We ran DFT (PBEsol) on ordered CdTe₀.₇₅S₀.₂₅ (Pm3̄m) and found that its E_f is -0.3 eV per atom.

We ran DFT (PBEsol) on Au4CoGa (Cmmm) (remark: without LO-TO splitting) and found that its ω_max(Γ) is 198 cm^-1.

We ran DFT (r2SCAN) on CoCa₈ (Fm3̄m) and found that its mean atomic volume is 38 A^3/atom.

We ran DFT (r2SCAN) on IrCuAl6 (P-6m2) and found that its electronic DOS in a window of about ±0.2 eV centered on the Fermi energy is 0.301 states/eV per atom.

We ran DFT (r2SCAN) on Be₃Cd₂Te₅ (I4̄m2) and found that its E_f is -0.4 eV per atom.

When TmCsS₂ (R3̄m) (+2% biaxial strain in the (0001) plane) is calculated with DFT (PBEsol) (remark: doubtful: the reference from which the result counts may be unsound), the energy relative to the unstrained structure is -3.488 meV/atom.

When Sb₂As₂Te₃ (Pm) is calculated with r2SCAN+rVV10, the theoretical E_gap is 0.0 eV.

When AlB3As4 (R3m) (+3% uniaxial strain along [1-100]) is calculated with HSE12, the theoretical smallest direct gap is 1.611 eV.